Q: What does HSE06 give for VNi in P2₁/m?
A: The formation energy is -0.08 eV per atom.

Task: estimate the HSE06 result for ScHfZn₄ in P4/mmm.
Answer: formation energy -0.20 eV per atom